Computed values

We ran r2SCAN ΔSCF on HSE06 geometries on an O atom (bonded to 2 Ga at 1.86 to 1.96 Å and 1 Zn at 1.93 Å; 3.1 Å from the defect's centre; 3.4 Å into the amorphous InGaZnO4 from the interface) at an O vacancy with added 2 F (charge 0; 2.9 Å into the amorphous InGaZnO4 from the interface) in a stack of amorphous SiO2 on amorphous InGaZnO4 (model 2) (remark: atoms' shifts narrowly missed their lab check; one small model of the interface; includes a wider rearrangement of the stack) and found that its core-level O 1s binding-energy shift (relative to the mean line inside the amorphous InGaZnO4 without the defect) is 0.00 eV.